1. graphite(0001) slab, one impact of a neutral 48 eV Ar atom, incident along the normal, aimed at a point 0.1 Å from the highest C atom, on a line that passes 0.10 Å from C at the top and 1.36 Å from C at the top, slab at 0 K, depths below the host's highest atom, negative above it: r2SCAN molecular dynamics (remark: one trajectory, not a mean) instantaneous projectile kinetic energy (t = 39.2 fs) 0.74 eV, instantaneous projectile kinetic energy (t = 75 fs) 2.78 eV, instantaneous projectile kinetic energy (t = 88.9 fs) 4.68 eV, instantaneous projectile kinetic energy (t = 102.8 fs) 5.37 eV, instantaneous projectile kinetic energy (t = 128.6 fs) 5.73 eV, instantaneous projectile kinetic energy (t = 140.9 fs) 5.72 eV